{"formula": "β-N₄Si₃", "case": "Si vacancy, charge -1, spin 1/2, about C1 symmetry, nucleus: N with 1 N at 1.50 Å and 2 Si at 1.73 to 1.77 Å, part of the defect, 4.01 Å from the atom with the most spin", "xc": "DFT-HSE06", "¹⁴N A-tensor eigenvalue of smallest magnitude [MHz]": 0.00, "¹⁴N HFC principal value A_ii (second largest in magnitude) [MHz]": -0.26, "¹⁴N hyperfine A-tensor eigenvalue with the largest absolute value [MHz]": -0.27, "core polarisation term of the ¹⁴N isotropic HFCC [MHz]": 0.01}